At the HSE06 hybrid DFT level, CsAuCdTe₂ [No. 67] shows a lowest optical phonon frequency at Γ (imaginary shown as negative) of 24.53 1/cm. At the DFT (PBEsol) level, VPd3 [Pm-3m] (remark: without LO-TO splitting) shows a maximum zone-center phonon frequency (no LO-TO splitting) of 222 1/cm. According to r2SCAN meta-GGA, ordered Mg₀.₇₅Cd₀.₂₅Te [No. 215] (external pressure of 1 GPa) (remark: without LO-TO splitting) has a maximum zone-center phonon frequency (no LO-TO splitting) of 278 1/cm. According to SCAN+rVV10, ordered Sc₀.₂₅In₀.₂₅Ga₀.₅N [No. 166] (under biaxial strain of +1.2% in the (0001) plane) has a calculated smallest valence-to-conduction band gap at the same k-point of 2.161 eV. According to HSE03, AgTaNbMo₃ [No. 35] has an average volume per atom of 16.5 Å³ per atom. At the HSE06 hybrid DFT level, ordered Cd₀.₇₅Zn₀.₂₅Se [No. 121] shows a formation enthalpy of -0.79 eV per atom. At the r2SCAN meta-GGA level, MgBeZn₂Te₄ [No. 160] (under biaxial strain of -2.4% in the (10-10) plane) shows a strain energy of 9.562 meV/atom and an average in-plane stress (tensile positive) of -2.297 GPa. According to DFT (PBEsol), Ba₂SrPbTe₂S₂ [No. 10] has a calculated electronic band gap of 1.85 eV.